monoclinic ordered NiSi$_{0.75}$Ge$_{0.25}$ (space group Pm), -2.25% biaxial strain in the (010) plane | PET-OMat-S (machine-learned potential) | total energy per atom referenced to zero strain: 2.709 meV/atom | average in-plane stress (tensile positive): -1.401 GPa
Hf3Sn3N8 (space group R-3m), +2% biaxial strain in the (11-20) plane | DFT (PBE) | total energy per atom referenced to zero strain: 11.95 meV/atom | average in-plane stress (tensile positive): 6.869 GPa
trigonal GeBi$_{3}$SbTe$_{7}$ (space group P3m1), -4.5% biaxial strain in the (0001) plane | rev-vdW-DF2 | total energy per atom referenced to zero strain: 30.07 meV/atom | average in-plane stress (tensile positive): -3.384 GPa
tetragonal LaBiAl$_{2}$O$_{6}$ (lanthanum bismuth aluminum oxide) (space group I$\bar{4}$2m), -1.5% uniaxial strain along [001] | DFT (PBEsol) | total energy per atom referenced to zero strain: 2.035 meV/atom | uniaxial stress (tension positive): -3.880 GPa
hafnium(IV) selenide, freestanding sheet, +1% biaxial strain in its plane | MACE-MPA-0 (machine-learned potential) | total energy per atom referenced to zero strain: 1.925 meV/atom | mean in-plane 2D stress (positive = tensile): 0.724 N/m
trigonal TiSnS$_{4}$ (titanium tin sulfide) (space group P$\bar{3}$m1), +2.4% biaxial strain in the (0001) plane | DFT-LDA | total energy per atom referenced to zero strain: 11.71 meV/atom | average in-plane stress (tensile positive): 3.842 GPa
HfTiGe2O8 (space group Pm), +0.8% uniaxial strain along [010] | MACE-MPA-0 (machine-learned potential) (remark: doubtful) | total energy per atom referenced to zero strain: 0.436 meV/atom | uniaxial stress (tension positive): 1.001 GPa
monoclinic Ag-Al compound AgAl$_{3}$ (space group C2/m), -1.6% biaxial strain in the (001) plane | SevenNet-l3i5 (machine-learned potential) | total energy per atom referenced to zero strain: 1.325 meV/atom | average in-plane stress (tensile positive): -0.805 GPa